crystal & system & theory & remark & result \\
\hline
indium gallium oxide (amorphous, 3 In per 1 Ga) & Ga atom (bonded to 5 O; 2.67 Å from the defect) at an O vacancy holding one H (charge +1; as H on metal; the missing O was bonded to 1 In and 2 Ga; nearest metals Ga at 2.1 Å, In at 2.3 Å, Ga at 2.7 Å, Ga at 3.3 Å and In at 3.5 Å) & LAK on r2SCAN geometries & such values missed their lab check; a learned potential made the glass & quadrupole coupling C_Q of ⁷¹Ga 34.1 MHz \\
cyclo[CH(SiH2)CHCHCHCH] adsorbate on CsCl-type RuSi(110), Ru/Si-terminated & - & rev-vdW-DF2 & this method missed its lab check & formation energy (against SiH4(g), CH4(g) and H2(g)) 3.70 eV \\
ligand-exchange pathway from SiBr4 + SiH3N(CH3)2 to SiBr3N(CH3)2 + SiH3Br in the gas phase & - & transition-state theory with Eckart tunneling on ωB97M-V//ωB97X-D3(BJ) & not checked against measurements; part of the path wasn't followed, so the barrier may be higher & log10 of the reaction probability per collision (100 °C, high-pressure limit) -17.2; log10 of the reaction probability per collision (200 °C, high-pressure limit) -15.0; log10 of the reaction probability per collision (300 °C, high-pressure limit) -13.5; log10 of the reaction probability per collision (400 °C, high-pressure limit) -12.4 \\
gas-phase dissociation Nb(O)H2⁺ (rearranged) → NbH2⁺ (rearranged) + O & - & ωB97M-V//ωB97X-D3(BJ) & not checked against measurements; unsure, as CCSD(T) disagrees; a ground state's spin is unsure & dissociation energy at 0 K 6.82 eV \\